DFT results

CoNiV2Sb4 (No. 164), +1.5% equibiaxial strain in (0001) by DFT-HSE06 (remark: doubtful: the average over energy may be far from the value at the Fermi level itself, and can even change the other way) → density of states within about 0.2 eV of the Fermi level 0.430 states/eV per atom
ScInO3 (Pmn21) by TPSS → computed band gap 2.5 eV